DFT results

gas-phase dissociative ionization e⁻ + AlH2(NEtMe2) → AlH(NEtMe2)⁺ + H + 2 e⁻ by PBE0-D3(BJ)//ωB97X-D3(BJ) (remark: not checked against measurements) => 0 K thermochemical threshold energy 8.50 eV
electron-attachment-induced fragmentation of vapor-phase ReCl5 into ReCl4⁻ and neutral Cl by PBE0-D3(BJ)//ωB97X-D3(BJ) (remark: not checked against measurements) => 0 K thermochemical threshold energy -0.75 eV
electron-induced heterolytic cleavage TiCl3(O2CH) → TiCl2(O2CH)⁺ + Cl⁻ in the gas phase by PBE0-D3(BJ)//ωB97X-D3(BJ) (remark: not checked against measurements) => 0 K thermochemical threshold energy 7.97 eV
gas-phase dissociative ionization e⁻ + Mo(NtBu)Cl → MoCl⁺ + NtBu + 2 e⁻ by ωB97M-V//ωB97X-D3(BJ) (remark: not checked against measurements) => 0 K thermochemical threshold energy 12.48 eV
gas-phase dissociative electron attachment e⁻ + GeMe3Cl → GeMe3 + Cl⁻ by PBE0-D3(BJ)//ωB97X-D3(BJ) (remark: not checked against measurements) => 0 K thermochemical threshold energy 0.93 eV
gas-phase dissociative ionization e⁻ + Ni(MeCp) → Ni + MeCp⁺ + 2 e⁻ by ωB97M-V//ωB97X-D3(BJ) (remark: not checked against measurements; unsure, as CCSD(T) disagrees; a ground state's spin is unsure) => 0 K thermochemical threshold energy 10.79 eV
dissociative electron capture by gaseous SiHF2 to give SiF2 + H⁻ by PBE0-D3(BJ)//ωB97X-D3(BJ) (remark: not checked against measurements) => 0 K thermochemical threshold energy 1.24 eV
the gas-phase dissociative ionization e⁻ + MoO2(acac) → MoO2 + acac⁺ (rearranged) + 2 e⁻, acac: acetylacetonato by ωB97M-V//ωB97X-D3(BJ) (remark: not checked against measurements) => 0 K thermochemical threshold energy 13.51 eV
gas-phase dissociative electron attachment e⁻ + HfBr(NMe2)2 → Hf(NMe2)2⁻ + Br by B2GP-PLYP-D3(BJ)//ωB97X-D3(BJ) (remark: not checked against measurements) => 0 K thermochemical threshold energy 4.64 eV
gas-phase dissociative electron attachment e⁻ + SnMe2(iPr) → SnMe2 + iPr⁻ by r2SCAN-D4//ωB97X-D3(BJ) (remark: not checked against measurements) => 0 K thermochemical threshold energy 1.67 eV
gas-phase dissociative electron attachment e⁻ + SnH3(NMe2) → SnH2(NMe2) + H⁻ by PBE0-D3(BJ)//ωB97X-D3(BJ) (remark: not checked against measurements) => 0 K thermochemical threshold energy 2.25 eV
FeS(g) + e⁻ → Fe⁻(g) + S(g) by ωB97M-V//ωB97X-D3(BJ) (remark: not checked against measurements) => 0 K thermochemical threshold energy 2.91 eV
gas-phase CO⁺ formation via e⁻ + Fe(CO)3 → Fe(CO)2 + CO⁺ + 2e⁻ by B2GP-PLYP-D3(BJ)//ωB97X-D3(BJ) (remark: not checked against measurements; spin-contaminated) => 0 K thermochemical threshold energy 15.37 eV
dissociative electron capture by gaseous GaH2(PH3) to give GaH(PH3) + H⁻ by B2GP-PLYP-D3(BJ)//ωB97X-D3(BJ) (remark: not checked against measurements) => 0 K thermochemical threshold energy 1.37 eV
electron-induced heterolytic cleavage ZrCl4(C2H4) → ZrCl3(C2H4)⁺ + Cl⁻ in the gas phase by B2GP-PLYP-D3(BJ)//ωB97X-D3(BJ) (remark: not checked against measurements) => 0 K thermochemical threshold energy 7.68 eV
gas-phase dissociative ionization e⁻ + InMe(tBu) → InMe⁺ + tBu + 2 e⁻ by ωB97M-V//ωB97X-D3(BJ) (remark: not checked against measurements) => 0 K thermochemical threshold energy 8.05 eV